Computed values

a-InGaZnO4 (low density, 5.24 g/cc), Ga atom (bonded to 4 O; 3.94 Å from the defect) (the higher in coupling of 2 such) at interstitial H (charge +1; as a hydroxyl; nearest metals Zn at 2.7 Å, Zn at 2.7 Å, Zn at 2.7 Å, Zn at 3.5 Å and In at 3.8 Å) by r²SCAN (remark: such values missed their lab check; a learned potential made the glass) -> ⁷¹Ga quadrupolar coupling constant C_Q 10.7 MHz, EFG asymmetry parameter η 0.81